r²SCAN gives ScNi2Al (space group Fm-3m) a phonon energy below which half of the resistivity at 77 K lies of 12 meV.

r²SCAN gives LaRuGe3 (space group I4mm, no. 107) a phonon energy below which half of the resistivity at 77 K lies of 14 meV.

PBEsol with spin–orbit coupling predicts that ordered Hf0.25Ti0.75N (space group Cmmm, no. 65) has a phonon energy below which half of the resistivity at 77 K lies of 22 meV.

r²SCAN gives L12 VIr3 a phonon energy below which half of the resistivity at 77 K lies of 18 meV.

PBEsol with spin–orbit coupling predicts that Ca2Pt2Cd (space group Immm, no. 71) has a phonon energy below which half of the resistivity at 77 K lies of 9.3 meV.

r²SCAN predicts that CuInSn (space group F-43m, no. 216) has a phonon energy below which half of the resistivity at 77 K lies of 11 meV.

r²SCAN gives NbSn2 (space group Fddd, no. 70) a phonon energy below which half of the resistivity at 77 K lies of 4.3 meV.

r²SCAN predicts that Zr5Si3N (space group P6_3/mcm, no. 193) has a phonon energy below which half of the resistivity at 77 K lies of 9.7 meV.

PBEsol with spin–orbit coupling predicts that BaRh2Sn2 (space group I4/mmm, no. 139) has a phonon energy below which half of the resistivity at 77 K lies of 7.3 meV.

PBEsol with spin–orbit coupling predicts that TiSb2 (space group I4/mcm) has a phonon energy below which half of the resistivity at 77 K lies of 12 meV.

r²SCAN predicts that Pd4Au3In (space group I4/mmm, no. 139) has a phonon energy below which half of the resistivity at 77 K lies of 10 meV.

r²SCAN predicts that CaPd2Al3 (space group P6/mmm, no. 191) has a phonon energy below which half of the resistivity at 77 K lies of 15 meV.

r²SCAN predicts that LaRu2GeN (space group Cmcm, no. 63) has a phonon energy below which half of the resistivity at 77 K lies of 15 meV.

PBEsol with spin–orbit coupling gives half-Heusler MgPdSb a phonon energy below which half of the resistivity at 77 K lies of 12 meV.

r²SCAN predicts that Ti3Ir2Ga3 (space group P-62m, no. 189) has a phonon energy below which half of the resistivity at 77 K lies of 13 meV.

PBEsol with spin–orbit coupling gives CaBi2 (space group Cmcm, no. 63) a phonon energy below which half of the resistivity at 77 K lies of 7.3 meV.

PBEsol with spin–orbit coupling predicts that Mg2IrAg2 (space group I4/mmm, no. 139) has a phonon energy below which half of the resistivity at 77 K lies of 8.0 meV.

r²SCAN predicts that Li4RhH4 (space group I4/m, no. 87) has a phonon energy below which half of the resistivity at 77 K lies of 12 meV.

GGA-PBEsol predicts that ordered NiGe0.25Si0.75 (space group P2_1/m, no. 11) has a phonon energy below which half of the resistivity at 77 K lies of 17 meV.

PBEsol with spin–orbit coupling gives Sc4RhIr2 (space group R-3m, no. 166) a phonon energy below which half of the resistivity at 77 K lies of 13 meV.

r²SCAN predicts that BaPtGe (space group P2_13, no. 198) has a phonon energy below which half of the resistivity at 77 K lies of 9.7 meV.

PBEsol with spin–orbit coupling predicts that Sc4Sb3Se (space group Cmmm) has a phonon energy below which half of the resistivity at 77 K lies of 16 meV.

r²SCAN predicts that SrRh6As4 (space group P-6m2, no. 187) has a phonon energy below which half of the resistivity at 77 K lies of 13 meV.

PBEsol with spin–orbit coupling gives TaNb2Mo3 (space group P4/mmm, no. 123) a phonon energy below which half of the resistivity at 77 K lies of 21 meV.

r²SCAN predicts that LaMg5Ag2 (space group Immm, no. 71) has a phonon energy below which half of the resistivity at 77 K lies of 8.4 meV.

r²SCAN gives Zr3NbC2N2 (space group R-3m, no. 166) a phonon energy below which half of the resistivity at 77 K lies of 20 meV.

r²SCAN gives NbMo7 (space group P4/mmm) a phonon energy below which half of the resistivity at 77 K lies of 23 meV.

r²SCAN predicts that YB (space group R-3m, no. 166) has a phonon energy below which half of the resistivity at 77 K lies of 17 meV.

r²SCAN predicts that A15 Mo3Ga (space group Pm-3n) has a phonon energy below which half of the resistivity at 77 K lies of 22 meV.

r²SCAN predicts that PrRhIn (space group P-62m, no. 189) has a phonon energy below which half of the resistivity at 77 K lies of 9.4 meV.

r²SCAN predicts that BaTl2 (space group P6_3/mmc, no. 194) has a phonon energy below which half of the resistivity at 77 K lies of 7.8 meV.

PBEsol with spin–orbit coupling gives ThAs (space group Fm-3m, no. 225) a phonon energy below which half of the resistivity at 77 K lies of 12 meV.